DFT results

- SrCa2Pd2 (P4/mbm), neutral Sr vacancy, 30-atom cell, from the pure elements: r2SCAN+D3(BJ) ΔEf 1.44 eV
- tetragonal Pt8Au (I4/mmm, no. 139), neutral gold on the platinum site (AuPt) (next to 2 Au and 10 Pt), 27-atom cell, Pt-rich: r2SCAN+SOC (remark: doubtful: it includes the strain energy of another functional's geometry) ΔEf -0.16 eV